DFT results

According to TASK on r2SCAN geometries, MgZnO2 (Pmc2₁) with Nb replacing 3.12% of the Mg atoms, a dopant density of 6.6×10²⁰ cm⁻³ (atomically ordered alloy, neutral dopants on a regular lattice, r2SCAN cell of the dopant-free crystal, SOC off) (remark: the same calculation in HSE06 missed its lab check) has an optical effective mass along a (undoped host with as many electrons in rigid bands) of 0.446 m_e, an optical effective mass along b (undoped host with as many electrons in rigid bands) of 0.473 m_e and an optical effective mass along c (undoped host with as many electrons in rigid bands) of 0.458 m_e.